Simulation summary

La5YO9 (space group Cm), neutral Li interstitial, 30-atom cell, from the pure elements; vdW-DF-cx (remark: doubtful: it includes the strain energy of another functional's geometry); energy of formation: 1.96 eV
M-type LuTaO4 (space group C2/c), neutral O vacancy (4-fold site), 24-atom cell, from the pure elements; PBEsol (remark: doubtful: it includes the strain energy of another functional's geometry); energy of formation: 6.44 eV
BrClK$_{2}$O$_{6}$ (space group R3m), neutral vacancy on the chlorine sublattice, 70-atom cell, from the pure elements; r2SCAN+rVV10 (remark: doubtful: it includes the strain energy of another functional's geometry); energy of formation: 1.87 eV
HgS$_{3}$Zn$_{2}$ (space group P6$_{3}$mc), neutral mercury-on-sulfur antisite defect (next to 4 Zn), 36-atom cell, from the pure elements; LDA (remark: doubtful: it includes the strain energy of another functional's geometry); energy of formation: 5.07 eV
omega-B$_{2}$W, neutral vacancy on the boron sublattice (site 1 of 3), 48-atom cell, B-rich; SevenNet-0 (machine-learned potential); energy of formation: 1.51 eV
GeHfO$_{8}$TiZr (space group I$\bar{4}$), neutral vacancy on the oxygen sublattice (next to 1 Ge), 24-atom cell, from the pure elements; SevenNet-l3i5+D3(BJ) (machine-learned potential); energy of formation: 3.86 eV
Al$_{8}$MoTi$_{3}$ (space group Imm2), neutral vacancy on the aluminum sublattice (site 1 of 8), 24-atom cell, from the pure elements; vdW-DF-cx (remark: doubtful: it includes the strain energy of another functional's geometry); energy of formation: 1.97 eV
ordered GaAs$_{0.75}$P$_{0.25}$ (space group P$\bar{4}$3m), neutral arsenic-on-phosphorus antisite defect, 32-atom cell, from the pure elements; PBE; energy of formation: 0.10 eV
Al$_{3}$As$_{3}$InP (space group Pm), neutral phosphorus interstitial, 32-atom cell, from the pure elements; PBE (remark: doubtful: it includes the strain energy of another functional's geometry); energy of formation: 2.72 eV
InAl2As2P (space group P3m1), neutral In-on-P antisite, 54-atom cell, from the pure elements; PBEsol (remark: doubtful); energy of formation: 2.97 eV
α-AlLiO$_{2}$, neutral vacancy on the lithium sublattice, 64-atom cell, from the pure elements; SevenNet-l3i5 (machine-learned potential); energy of formation: 4.01 eV
C$_{3}$NbTa$_{2}$ (space group P$\bar{3}$m1), neutral vacancy on the carbon sublattice (next to 3 Nb and 3 Ta), 24-atom cell, from the pure elements; PBE (remark: doubtful: it includes the strain energy of another functional's geometry); energy of formation: 0.58 eV
BaHg$_{2}$Se$_{7}$Si$_{2}$ (space group Pc), neutral selenium-on-silicon antisite defect (site 2 of 2), 24-atom cell, from the pure elements; PBE+D3 (remark: doubtful: it includes the strain energy of another functional's geometry); energy of formation: 1.93 eV
chalcopyrite As$_{2}$SiZn (space group I$\bar{4}$2d), neutral interstitial lithium, 32-atom cell, from the pure elements; PBEsol; energy of formation: 0.41 eV
NbSe$_{4}$W (space group P$\bar{6}$m2), neutral vacancy on the niobium sublattice, 54-atom cell, from the pure elements; optB88-vdW (remark: doubtful: it includes the strain energy of another functional's geometry); energy of formation: 4.16 eV
Se$_{4}$VW (space group P$\bar{6}$m2), neutral vanadium-on-tungsten antisite defect, 24-atom cell, from the pure elements; SevenNet-l3i5 (machine-learned potential) (remark: doubtful: it includes the strain energy of another functional's geometry); energy of formation: -0.54 eV
cubic diamond (C), neutral single vacancy, 54-atom cell, from the pure elements; SevenNet-l3i5 (machine-learned potential); energy of formation: 5.46 eV [measured: C (graphite, P63/mmc): vacancy formation energy = 7 eV]
1T-S$_{2}$Ti (space group P$\bar{3}$m1), neutral vacancy on the sulfur sublattice, under +3% of biaxial strain in the (0001) plane, 27-atom cell, S-rich; LDA; energy of formation: 2.13 eV
HfTi3O8 (space group Cm), neutral O vacancy (site 1 of 8), 36-atom cell, from the pure elements; r²SCAN (remark: doubtful: it includes the strain energy of another functional's geometry); energy of formation: 5.52 eV
Cd$_{5}$S$_{2}$SeTe$_{2}$ (space group Cm), neutral sulfur interstitial, 30-atom cell, from the pure elements; PBEsol; energy of formation: 0.92 eV
PbSnTe$_{2}$ (space group P$\bar{1}$), neutral vacancy on the lead sublattice, 32-atom cell, from the pure elements; r²SCAN (remark: doubtful: it includes the strain energy of another functional's geometry); energy of formation: 1.34 eV
ordered AlP$_{0.5}$As$_{0.5}$ (space group Cm), neutral vacancy on the phosphorus sublattice (site 3 of 3), 36-atom cell, from the pure elements; r²SCAN (remark: doubtful); energy of formation: 4.66 eV
Ga2AlSb3 (space group Cm), neutral Sb vacancy (next to 2 Al and 2 Ga), 30-atom cell, from the pure elements; r2SCAN+D4 (remark: doubtful: it includes the strain energy of another functional's geometry); energy of formation: 3.61 eV
ordered Ga$_{0.75}$Al$_{0.25}$As (space group Pmm2), neutral vacancy on the gallium sublattice (site 2 of 2), 32-atom cell, from the pure elements; PBEsol; energy of formation: 3.54 eV